{"compound": "densified amorphous SiO2 network", "system": "one HCl molecule, at one cell's bottleneck, in a ring of 7 Si and 7 O atoms, centred 1.89 Å from the nearest atom of the undisturbed glass, closest contact H to O 1.53 Å", "method": "r2SCAN on r2SCAN+rVV10 geometries", "remark": "not checked against measurements; the glass is a bond-switching model; for the intact gas, which may also react with the glass", "barrier to permeation (highest point of the easiest path through the glass, relative to the free gas) [eV]": 2.86, "barrier to diffusion (highest point of the easiest path through the glass, relative to the lowest site) [eV]": 2.61}